Calculated properties

We ran GGA-PBE on RuFe2Ni (space group P4/mmm) and found that its a is 2.978 Å, its cell parameter along the c axis is 5.577 Å, its calculated density is 9.112 g/cc, its mean NN distance is 2.508 Å and its shortest nearest-neighbor distance is 2.491 Å.

When an As dopant on a Ge site in cubic LiAlGe (space group F-43m) (substituted fraction x = 1/16) is calculated with r²SCAN, the a is 5.957 Å, the average of the 8 shortest interatomic distances from the doping site is 2.624 Å and the volume change per atom is -0.202 %.

When orthorhombic Ta2NbSi6 (space group C222) is calculated with r²SCAN, the a is 4.786 Å, the unit-cell parameter b is 8.290 Å, the cell parameter along the c axis is 6.562 Å, the calculated density is 7.951 g/cc, the mean NN distance is 2.568 Å and the shortest nearest-neighbor distance is 2.550 Å.

When orthorhombic Li2MnCl4 (space group Fmmm) is calculated with GGA-PBE, the a is 7.265 Å, the unit-cell parameter b is 7.267 Å and the cell parameter along the c axis is 10.48 Å.

When Mo4S2SeTe5 (space group Pm) is calculated with rev-vdW-DF2, the a is 5.898 Å, the unit-cell parameter b is 3.411 Å and the cell parameter along the c axis is 13.64 Å.

We ran rVV10 on a Ge dopant on a P site (next to 1 Al, 2 B and 1 P) in monoclinic AlBP2 (space group C2/m) (substituted fraction x = 1/24) and found that its a is 11.98 Å, its unit-cell parameter b is 3.468 Å, its cell parameter along the c axis is 6.296 Å, its average of the 4 shortest interatomic distances from the doping site is 2.278 Å and its volume change per atom is 0.451 %.

When rhombohedral ordered MnSi0.75Ge0.25 (space group R3) is calculated with GGA-PBEsol, the a is 6.364 Å and the cell parameter along the c axis is 7.867 Å.

We ran GGA-PBEsol on a Br dopant on a S site in wurtzite cadmium(II) sulfide (space group P63mc) (substituted fraction x = 1/18) and found that its a is 4.149 Å, its cell parameter along the c axis is 6.780 Å, its average of the 4 shortest interatomic distances from the doping site is 2.843 Å and its volume change per atom is 2.305 %.

When hexagonal copper(II) oxide (space group P63mc) is calculated with GGA-PBEsol, the a is 3.073 Å and the cell parameter along the c axis is 5.364 Å.

When SnSiO4 (space group Cmmm) is calculated with GGA-PBE, the a is 6.326 Å, the unit-cell parameter b is 6.503 Å, the cell parameter along the c axis is 2.976 Å, the calculated density is 5.719 g/cc, the mean NN distance is 1.853 Å and the shortest nearest-neighbor distance is 1.776 Å.

When an Al dopant on a Ge site in trigonal ordered Ge0.5SiSn0.5C (space group P3m1) (substituted fraction x = 1/4) is calculated with GGA-PBE, the a is 3.489 Å, the cell parameter along the c axis is 8.962 Å, the average of the 3 shortest interatomic distances from the doping site is 2.346 Å and the volume change per atom is -0.314 %.

We ran GGA-PBEsol on tetragonal WMo2 (space group I4/mmm) and found that its a is 3.134 Å and its cell parameter along the c axis is 9.412 Å.